Simulation summary

formula	system	theory	remark	result
slab model of the monoclinic HfO2 (-111) surface (P21/c, free-standing, 6 cation layers)	bare, doped with 1 La for Hf and 1 F for O per 44 Å² cell, dopants in the second cation layer	one-shot HSE06 on r²SCAN+rVV10 orbitals and geometries	not checked against measurements	solution energy (taking up hexagonal La2O3 and HF and giving off monoclinic HfO2 and H2O) 0.191 eV per La
a free-standing (001) film of 6 cation layers cut from polar orthorhombic (Pca21) Hf0.5Zr0.5O2	polar axis c, Hf and Zr in alternate planes, 1×2 cell, with 2 × (OH⁻ added on the positive face and H⁺ added on the negative face), doped with 1 La for Hf and 1 interstitial H per 53 Å² cell, dopants in the outermost cation layer at the polarization's negative face	LDA on r²SCAN+rVV10 geometries	not checked against measurements	E_sol (from H2O and hexagonal La2O3, releasing m-HfO2) -2.409 eV per La
slab model of the monoclinic ZrO2 (-111) surface (P21/c, free-standing, 6 cation layers)	bare, doped with 2 La for Zr and 1 O vacancy per 44 Å² cell, dopants in the outermost cation layer	PBEsol on r²SCAN+rVV10 geometries	not checked against measurements	La doping energy ΔE with uptake of La2O3 (hexagonal) and release of ZrO2 (monoclinic) -0.524 eV per La; change in the vacuum level difference across the slab relative to the undoped slab (surface closer to the dopants minus surface farther away) -1.45 eV